Simulation summary

1. a free-standing (111) film of 8 cation layers cut from cubic P-43m ZrO2, bare, held to its symmetry: r2SCAN+rVV10 (remark: not checked against measurements; keeps its phase only while its symmetry is held) effective coordination number in cation layer 1 (counted from the face with the higher vacuum level) 6.5, effective coordination number in cation layer 2 (counted from the face with the higher vacuum level) 7.3, effective coordination number in cation layer 3 (counted from the face with the higher vacuum level) 7.3, effective coordination number in cation layer 4 (counted from the face with the higher vacuum level) 7.2, effective coordination number in cation layer 5 (counted from the face with the higher vacuum level) 7.2, effective coordination number in cation layer 6 (counted from the face with the higher vacuum level) 7.3
2. freestanding (010)-oriented Hf₀.₅Zr₀.₅O₂ thin film 12 cation layers thick, cut from the ferroelectric orthorhombic Pca2_1 phase, polarization along the c axis, alternating Hf/Zr layers, bare surfaces: r2SCAN+rVV10 (remark: not checked against measurements) effective coordination number in cation layer 1 (counted from the surface, mean of both faces) 5.4, effective coordination number in cation layer 2 (counted from the surface, mean of both faces) 6.8, effective coordination number in cation layer 3 (counted from the surface, mean of both faces) 6.8, effective coordination number in cation layer 4 (counted from the surface, mean of both faces) 6.8, effective coordination number in cation layer 5 (counted from the surface, mean of both faces) 6.8, effective coordination number in cation layer 6 (counted from the surface, mean of both faces) 6.8
3. a free-standing (-101) film of 8 cation layers cut from monoclinic (P21/c) HfO2, with 3 × (O replaced by NH) on each face per 35 Å² cell: r2SCAN+rVV10 (remark: not checked against measurements) effective coordination number in cation layer 1 (counted from the surface, mean of both faces) 5.8, effective coordination number in cation layer 2 (counted from the surface, mean of both faces) 6.7, effective coordination number in cation layer 3 (counted from the surface, mean of both faces) 6.8, effective coordination number in cation layer 4 (counted from the surface, mean of both faces) 6.7
4. a free-standing (10-10) film of 6 cation layers cut from wurtzite (P63mc) ZnO, 2×1 cell, with 2 × (O replaced by 2 F) on each face per 34 Å² cell: r2SCAN+rVV10 (remark: not checked against measurements) effective coordination number in cation layer 1 (counted from the surface, mean of both faces) 4.0, effective coordination number in cation layer 2 (counted from the surface, mean of both faces) 4.0, effective coordination number in cation layer 3 (counted from the surface, mean of both faces) 4.0